Computed values

Au3Cu [Pm-3m], -2% biaxial strain in the (110) plane by SCAN (remark: doubtful: the k-mesh, or the interpolation on it, may be too coarse) -> density of states within about 0.2 eV of the Fermi level 0.285 states/eV per atom, mean Fermi velocity 8.797 10⁵ m/s
IrPdCuAl [F-43m, cubic], -0.5% uniaxial strain along [110] by LAK -> density of states within about 0.2 eV of the Fermi level 0.353 states/eV per atom, mean Fermi velocity 5.829 10⁵ m/s
SrMgAg<sub>2</sub>Ga<sub>2</sub> [P-3m1, trigonal] by r2SCAN+SOC -> density of states within about 0.2 eV of the Fermi level 0.376 states/eV per atom
WVIr<sub>2</sub> [P4/mmm, tetragonal] by TM (remark: doubtful: the cell isn't fully relaxed) -> density of states within about 0.2 eV of the Fermi level 0.799 states/eV per atom, mean Fermi velocity 4.693 10⁵ m/s
Ti<sub>2</sub>HfRh<sub>3</sub> [P4/mmm, tetragonal], on the lattice of Ti2NbRh3 by HSEsol -> density of states within about 0.2 eV of the Fermi level 0.641 states/eV per atom
ordered NbW<sub>0.5</sub>Mo<sub>0.5</sub> [Pmmm, orthorhombic] by vdW-DF2 -> density of states within about 0.2 eV of the Fermi level 0.735 states/eV per atom, mean Fermi velocity 6.362 10⁵ m/s, shear modulus (Hill average) 67.95 GPa, Young's modulus (Hill average) 183.1 GPa, Poisson's ratio (Hill average) 0.347, longitudinal speed of sound in a polycrystal 5.189 km/s
NiCoAl [Cmcm] by PBEsol+SOC -> density of states within about 0.2 eV of the Fermi level 0.842 states/eV per atom, largest spin moment on one atom 1.431 μB, largest orbital moment on one atom, in size 0.080 μB
Hg<sub>5</sub>Cu [P4/mmm, tetragonal] by HSE06 -> density of states within about 0.2 eV of the Fermi level 0.297 states/eV per atom